First-principles data

RbAuS3 [C2/c] / AMSET without the carriers' screening of phonons (r2SCAN's bands fitted to HSE06's, with spin-orbit coupling) / share of polar phonons in the pure crystal's scattering of holes at 600 K: 90 % / ratio of the best axis's peak power factor with holes at 600 K by AMSET to the worst axis's at that doping: 4.7 / peak power factor with holes at 600 K by AMSET along the best axis: 5.5 μW/(cm K²) / conductivity with 10¹⁹ holes per cm³ at 600 K by AMSET: 1 S/cm / mobility with 10¹⁹ holes per cm³ at 600 K by AMSET: 1 cm²/(V s)